DFT results

ScMnRhPt [F-43m]; HSE06; magnetization M 1.24 μB/atom
VPd2Pt [P4/mmm]; r2SCAN; magnetization M 0.34 μB/atom
NiCu2In [P4/mmm], lattice fixed to that of NiCu2Al; r2SCAN; magnetization M 0.00 μB/atom
W2Ti3C5 [P-6m2]; r2SCAN+rVV10; magnetization M 0.07 μB/atom